Calculated properties

Ti3S3SeTe2 (P31m)
functional: r²SCAN+D3(BJ)
density: 4.728 g/cm³
mean distance to the nearest neighbour: 2.500 Å
lattice constant a: 6.128 Å
lattice constant c: 6.200 Å
mean distance from the Ti site to its 6 nearest neighbours: 2.555 Å

F6InZn (R-3)
functional: PBEsol
remark: without LO-TO splitting
highest zone-center phonon frequency: 537 cm-1

AsGa6P3Sb2 (P3m1)
functional: LDA
volume: 22.7 Å³/atom

ZrAl2Ga (I4/mmm)
functional: HSE06
lowest optical phonon at the zone centre (negative if imaginary): 79.83 cm⁻¹

SSeTe2Zr2 (P3m1)
functional: HSE06+D3(BJ)
volume: 25.3 Å³/atom

CaMgVI6 (P312), +2% biaxial strain in the (0001) plane, other dimensions held
functional: rVV10
lowest optical phonon at the zone centre (negative if imaginary): 42.30 cm⁻¹

Rb2NaInF6 (I4/m)
functional: PBEsol
shear modulus (Hill average): 18.75 GPa
Young's modulus (Hill average): 48.59 GPa
elastic constant C11: 66.80 GPa
elastic constant C12: 28.22 GPa
elastic constant C13: 24.41 GPa

Cu4PdSn (F-43m)
functional: PET-OMat-S (machine-learned potential)
formation energy: -0.08 eV/atom

CaSrTe3Zn (Cmcm)
functional: r²SCAN+D3(BJ)
static dielectric constant: 13.0

CuCl3 (C2/m), -3.6% uniaxial strain along [001]
functional: PBEsol+DMFT
largest lasting moment of a d shell in the paramagnet: 0.064 μB
largest instantaneous moment of a d shell: 0.497 μB
mass enhancement of the quasiparticles: 1.023

A15 AlV3, under uniaxial strain of -0.75% in the [110] direction
functional: LDA
net magnetic moment: 0.00 μB/atom

Mo5Ta3 (P-4m2)
functional: PBEsol
bulk modulus: 256 GPa

cubic sodium antimonide (Fm-3m)
functional: HSE06
lattice constant a: 7.454 Å
density: 3.059 g/cm³
mean distance to the nearest neighbour: 3.228 Å
shortest distance from Sb to its first shell of neighbours: 3.228 Å
longest distance from Sb to its first shell of neighbours: 3.228 Å
experiment: Na3Sb (hexagonal, P63/mmc): density 2.67 g/cm³ (calculated density)

Cu2BeSiS3Se (Cm)
functional: r²SCAN
static dielectric constant: 8.9

CrCu3 (Pm-3m)
functional: SCAN
remark: not the ground state
density of states within about 0.2 eV of the Fermi level: 0.411 states/eV per atom
mean Fermi velocity: 5.404 10⁵ m/s
spin polarisation near the Fermi level: -16.79 %
largest spin moment on one atom: 3.744 μB

MnPbRb2S4 (I-42m)
functional: PBEsol
remark: not the ground state; doubtful: it relaxed to a cell whose proportions differ from the given one's by over 8%
theoretical band gap: 0.00 eV